DFT results

Formula & Symmetry & System & Theory & Enthalpy of dissolution per Cd atom [eV] & Solution energy of Cd at the solubility limit [eV] & Cd solute misfit volume ΔV [Å3] \\
\hline
Zr6Ga2C & P2_1/c & dilute-limit Cd incorporation & r2SCAN & 0.35 & 0.74 & 5.6 \\
Mo3B2 & P4/mbm & dilute-limit Cd incorporation & r2SCAN & 2.04 & 2.04 & 2.6 \\
Co7Ni & Fm-3m & dilute Cd solute & r2SCAN & 1.58 & 1.58 & 8.1 \\
HfTa5C6 & C2/m & dilute-limit Cd incorporation & r2SCAN & 3.68 & 3.68 & 2.4 \\
Co10GeB3 & Fm-3m & dilute Cd solute & r2SCAN & 1.30 & 1.30 & 6.8 \\
HfTi5C5 & C2/m & dilute Cd solute & r2SCAN & 3.00 & 3.08 & 5.0 \\
Fe3Co4Ge2 & P-3m1 & dilute-limit Cd incorporation & r2SCAN & 1.42 & 1.42 & 6.7 \\
Hf4InN & P2/m & dilute-limit Cd incorporation & r2SCAN & -0.01 & 0.17 & -1.0 \\
eta-Hf3N2 & R-3m & dilute Cd solute & r2SCAN & 2.25 & 2.25 & 1.8 \\
Nb2B3 & Cmcm & dilute Cd solute & r2SCAN & 2.74 & 2.74 & 2.6 \\
TiNbC2 & R-3m & dilute Cd solute & r2SCAN & 4.59 & 4.59 & 4.2 \\
Ru3Si & P4/mmm & dilute Cd solute & r2SCAN & 0.48 & 0.48 & 5.7 \\